At the SevenNet-l3i5 (machine-learned potential) level, tetragonal Ag2Al4IrPt [P4mm] shows an isotropic shear modulus μ (Hill approximation) of 12.67 GPa, a Young's modulus (Voigt–Reuss–Hill average) of 36.67 GPa, a second-order elastic constant C11 of 136.0 GPa, a second-order elastic constant C12 of 126.7 GPa, a second-order elastic constant C13 of 98.46 GPa and a second-order elastic constant C33 of 128.6 GPa.